Calculated properties

1. a vacancy of O at the 180° domain wall on (010) in polar orthorhombic (Pca21) HfO2, with the tetragonal pattern kept and the polar layers in register, at -2% biaxial strain across the polar axis, charge +2, defect at (0.25, 0.75, 0.25) of the non-polar parent's cell, 3-fold O site, one defect per 52 Å² of wall, wall moving with oxygen staying in its cation tetrahedron: LDA on r²SCAN+rVV10 geometries (remark: not checked against measurements; may be far too low, as this method favours a form midway through the step) activation energy for motion of an equal area of pristine domain wall 0.064 eV
2. complex of substitutional iron on the titanium site and one oxygen vacancy at a (100) 180° domain wall in tetragonal BaTiO3, pseudomorphic to SrTiO3 in a and b, two-site defect carrying charge +1 at (0.5, 0.5, 0.5) and (0, 0.5, 0.5) in the high-symmetry nonpolar cell, 1 per 65 Å² of DW, motion in the flat-wall approximation: PBEsol on r²SCAN+rVV10 geometries (remark: not checked against measurements) activation energy for motion of an equal area of pristine domain wall 0.335 eV